Calculated properties

At the DFT-PBEsol level, the (101) surface plane of Cu$_2$ZrF$_8$ (space group I422) (d$_{slab}$ = 9.4 Å) shows a VBM depth below vacuum of 8.28 eV.
According to DFT-PBEsol, Cs2RbCrF6 (space group Fm-3m) has an average electron effective mass of 2.12 m0.
According to vdW-DF3-opt1, the (11$\bar{2}$0) surface plane of InGa$_2$N$_2$As (space group P3m1) (d$_{slab}$ = 7.1 Å) has a VBM depth below vacuum of 5.19 eV.
At the r²SCAN+SOC level, a neutral Sn interstitial in CuSnSb (space group P3m1) (27-atom cell, from the pure elements) (remark: doubtful: it includes the strain energy of another functional's geometry) shows a defect formation enthalpy ΔH$_f$ of -0.13 eV.